crystal & system & functional & energy of the S = 1 state relative to the S = 2 state [kJ/mol] & energy of the S = 0 state relative to the S = 2 state [kJ/mol] \\
\hline
gaseous Cr(hmds)2(tmeda) & from the crystal with space group C2/c, Z = 4 per primitive cell & r²SCAN on an unrelaxed geometry taken from a crystal & 107 & 324 \\